Formula; Space group; Method; Remark; Enthalpy of formation [eV/atom]
Pt2Ta5V; P-4m2; AM05; doubtful: it includes the strain energy of another functional's geometry; -0.40
Hf2TiAl3; P63/mmc; r2SCAN+SOC; doubtful: it includes the strain energy of another functional's geometry; -0.43